r2SCAN on HSE06 geometries run on rutile germanium dioxide, Ga-for-Ge substitution, charge 0, spin 1/2, about Cs symmetry, nucleus: Ge with 6 O at 1.83 to 2.00 Å, 2.0 Å from the atom with the most spin (remark: the isotropic part lacks core polarization) finished: ⁷³Ge isotropic HF parameter a = 5.99 MHz, anisotropic ⁷³Ge hyperfine coupling constant b (A∥ = a + 2b) = 0.17 MHz
r2SCAN on HSE06 geometries run on germanium (Ge), C–vacancy pair, at the measured lattice, charge -2, spin 1, about Cs symmetry, nucleus: Ge with 4 Ge at 2.46 to 2.49 Å, 7.11 Å from the atom with the most spin, mean of 2 alike (remark: the isotropic part lacks core polarization) finished: ⁷³Ge isotropic HF parameter a = -5.42 MHz, anisotropic ⁷³Ge hyperfine coupling constant b (A∥ = a + 2b) = -1.12 MHz
PBEsol on HSE06 geometries run on zinc-blende SiGe, vacancy on the Si sublattice neighboring a Sn-for-Ge substitution, an ordered alloy, charge -1, spin 1/2, about Cs symmetry, nucleus: Ge with 3 Si at 2.39 to 2.45 Å and 1 Sn at 3.02 Å, with the most spin, mean of 2 alike (remark: sensitive to the k-mesh; the isotropic part lacks core polarization) finished: ⁷³Ge isotropic HF parameter a = -60.0 MHz, anisotropic ⁷³Ge hyperfine coupling constant b (A∥ = a + 2b) = -5.72 MHz